Computed values

crystal, symmetry, method, energy relative to the I41md order [meV/atom]
zirconium tin oxide ZrSnO4, Pmm2, GGA-PBEsol, -13.47